First-principles data

## gas-phase electron-impact dissociative ionization Sc(NCO)₃ + e⁻ → NCO⁺ + Sc(NCO)₂ + 2e⁻
r2SCAN-D4//ωB97X-D3(BJ) results
remark: not checked against measurements
0 K thermochemical limit for the reaction: 16.93 eV

## gas-phase dissociative ionization e⁻ + GeMe(NMe2) → GeMe + NMe2⁺ + 2 e⁻
r2SCAN-D4//ωB97X-D3(BJ) results
remark: not checked against measurements; a ground state's spin is unsure; the ion is taken intact, though it has a lower isomer
0 K thermochemical limit for the reaction: 11.74 eV

## gas-phase dissociative ionization e⁻ + BMe2(OEt) → BMe2⁺ + OEt + 2 e⁻
PBE0-D3(BJ)//ωB97X-D3(BJ) results
remark: not checked against measurements; a structure keeps a stray imaginary mode
0 K thermochemical limit for the reaction: 11.64 eV

## electron-attachment-induced cleavage of vapor-phase CrOCl into neutral CrCl and the atomic oxygen anion
CCSD(T)//ωB97X-D3(BJ) results
remark: not checked against measurements; some of this molecule's thresholds have a large triples correction
0 K thermochemical limit for the reaction: 3.80 eV

## the gas-phase dissociative electron attachment e⁻ + Ni(MeCp)(OH) → Ni(MeCp) + OH⁻
B2GP-PLYP-D3(BJ)//ωB97X-D3(BJ) results
remark: not checked against measurements
0 K thermochemical limit for the reaction: 1.84 eV

## the gas-phase dissociative electron attachment e⁻ + Mg(NH2)(OiPr) → Mg(OiPr)⁻ + NH2
PBE0-D3(BJ)//ωB97X-D3(BJ) results
remark: not checked against measurements
0 K thermochemical limit for the reaction: 2.13 eV

## WOF + F⁺ + 2e⁻ channel in the electron ionization of gas-phase WOF₂
ωB97M-V//ωB97X-D3(BJ) results
remark: not checked against measurements
0 K thermochemical limit for the reaction: 23.63 eV

## MoCl₄⁺ + NH₂ + 2e⁻ channel in electron ionization of gas-phase MoCl₄(NH₂)
B2GP-PLYP-D3(BJ)//ωB97X-D3(BJ) results
remark: not checked against measurements
0 K thermochemical limit for the reaction: 10.90 eV

## ionizing collision of an electron with a free PdBr molecule yielding Pd + Br⁺ + 2e
r2SCAN-D4//ωB97X-D3(BJ) results
remark: not checked against measurements; includes a large, rough spin-orbit shift
0 K thermochemical limit for the reaction: 14.62 eV

## gas-phase ion-pair formation e⁻ + InCl3(OMe2) → InCl2(OMe2)⁺ + Cl⁻ + e⁻
B2GP-PLYP-D3(BJ)//ωB97X-D3(BJ) results
remark: not checked against measurements
0 K thermochemical limit for the reaction: 7.32 eV

## gas-phase dissociative ionization e⁻ + BCl2(Me-amd) → BCl(Me-amd)⁺ + Cl + 2 e⁻, Me-amd: N,N'-dimethylacetamidinato
PBE0-D3(BJ)//ωB97X-D3(BJ) results
remark: not checked against measurements
0 K thermochemical limit for the reaction: 9.87 eV

## gas-phase dissociative ionization e⁻ + ZrF(NMe2) → Zr(NMe2) + F⁺ + 2 e⁻
ωB97M-V//ωB97X-D3(BJ) results
remark: not checked against measurements; a ground state's spin is unsure
0 K thermochemical limit for the reaction: 24.03 eV

## gas-phase negative ion formation via e⁻ + WO₂I → WO₂⁻ + I
CCSD(T)//ωB97X-D3(BJ) results
remark: not checked against measurements; some of this molecule's thresholds have a large triples correction; includes a large, rough spin-orbit shift; spin-contaminated
0 K thermochemical limit for the reaction: 1.29 eV

## electron ionization of gaseous LaO with loss of a neutral oxygen atom to leave La⁺ + 2e⁻
B2GP-PLYP-D3(BJ)//ωB97X-D3(BJ) results
remark: not checked against measurements; an atom's spin-orbit lowering may be too small
0 K thermochemical limit for the reaction: 13.44 eV

## the gas-phase dissociative ionization e⁻ + Sb(OEt)2 → Sb(OEt) + OEt⁺ (rearranged) + 2 e⁻
B2GP-PLYP-D3(BJ)//ωB97X-D3(BJ) results
remark: not checked against measurements
0 K thermochemical limit for the reaction: 9.15 eV

## reaction Si₃Cl₈(g) + e⁻ → SiCl₃SiClSiCl₃⁺(g, rearranged) + Cl⁻(g) + e⁻, parent molecule: octachlorotrisilane
r2SCAN-D4//ωB97X-D3(BJ) results
remark: not checked against measurements
0 K thermochemical limit for the reaction: 8.34 eV

## electron-induced heterolytic cleavage P(O)H → PO⁺ + H⁻ in the gas phase
B2GP-PLYP-D3(BJ)//ωB97X-D3(BJ) results
remark: not checked against measurements
0 K thermochemical limit for the reaction: 10.55 eV

## the gas-phase ion-pair formation e⁻ + AlH3(PMe3) → AlH2(PMe3)⁺ + H⁻ + e⁻
ωB97M-V//ωB97X-D3(BJ) results
remark: not checked against measurements
0 K thermochemical limit for the reaction: 8.07 eV

## gas-phase dissociative ionization e⁻ + HfCl3(OiPr) → HfCl3 + OiPr⁺ (rearranged) + 2 e⁻
r2SCAN-D4//ωB97X-D3(BJ) results
remark: not checked against measurements
0 K thermochemical limit for the reaction: 10.98 eV

## the gas-phase dissociative ionization e⁻ + Ru(allyl)(CO) → Ru(allyl)⁺ + CO + 2 e⁻
B2GP-PLYP-D3(BJ)//ωB97X-D3(BJ) results
remark: not checked against measurements
0 K thermochemical limit for the reaction: 8.94 eV

## Hf(NH₂)⁺ + F + 2e⁻ channel in electron ionization of gaseous HfF(NH₂)
B2GP-PLYP-D3(BJ)//ωB97X-D3(BJ) results
remark: not checked against measurements; the spin-orbit correction may lower a closed shell slightly too much
0 K thermochemical limit for the reaction: 13.15 eV

## gas-phase dissociative electron attachment e⁻ + TiH(NHMe)3 → TiH(NHMe)2⁻ + NHMe
r2SCAN-D4//ωB97X-D3(BJ) results
remark: not checked against measurements
0 K thermochemical limit for the reaction: 3.45 eV

## gas-phase dissociative electron attachment e⁻ + IrMeF2 → IrMeF⁻ (rearranged) + F
ωB97M-V//ωB97X-D3(BJ) results
remark: not checked against measurements; unsure, as CCSD(T) disagrees; a ground state's spin is unsure
0 K thermochemical limit for the reaction: 2.45 eV

## gas-phase dissociative ionization e⁻ + SiH(OMe)2 → SiH(OMe)⁺ + OCH3 + 2 e⁻
PBE0-D3(BJ)//ωB97X-D3(BJ) results
remark: not checked against measurements
0 K thermochemical limit for the reaction: 11.59 eV